DFT-PBE run on GeO₂, (101) thin film, about 7 Å thick, with sulfur in place of the outermost oxygen finished: calculated bandgap energy = 1.09 eV